PET-MAD-S 1.6 (machine-learned potential) predicts that monoclinic MoW$_3$O$_{12}$ in Pm, #6 has a lowest Γ-point phonon frequency excluding acoustic modes (imaginary reported as negative) of -84.25 1/cm.
r²SCAN+D3(BJ) gives cubic Ca$_3$GaN in Pm$\bar{3}$m, #221 a formation energy of -0.76 eV per atom.
GGA-PBEsol predicts that trigonal ScInAlN$_3$ in P3m1, #156 (under uniaxial strain of -2.25% in the [1$\bar{1}$00] direction) has an E$_{strained}$ − E$_{unstrained}$ of 6.141 meV per atom and a σ (uniaxial, tension positive) of -8.149 GPa.
evGW@r²SCAN gives orthorhombic NaTlSSe in I2$_1$2$_1$2$_1$, #24 a theoretical E$_g$^dir of 2.306 eV.
LDA predicts that Sr2MgZn in P4/mmm (+2.25% shear strain between [100] and [001]) has a density of states within about 0.2 eV of the Fermi energy of 0.766 states/eV per atom and an average Fermi velocity of 4.164 10⁵ m/s.
PET-OMat-S (machine-learned potential) gives orthorhombic ZrRuNiZn in Pmmm, #47 a lowest Γ-point phonon frequency excluding acoustic modes (imaginary reported as negative) of 138.4 1/cm.
TM gives tetragonal Zr$_4$ZnGa in I422, #97 (remark: doubtful: it includes the strain energy of another functional's geometry) a formation energy of -0.36 eV per atom.
GGA-PBEsol predicts that triclinic CoRhIn$_2$O$_8$ in P$\bar{1}$, #2 (remark: doubtful) has a G$_{VRH}$ of 72.29 GPa, a polycrystalline Young's modulus (Hill) of 186.4 GPa, a highest Gamma-point phonon wavenumber of the calculated cell of 687.8 1/cm, a mixing energy relative to RhInO$_4$ and CoInO$_4$ in the P21/c structure of 4.158 meV per atom, a ν (Hill average) of 0.289 and an isotropic aggregate V$_P$ of 6.106 km/s.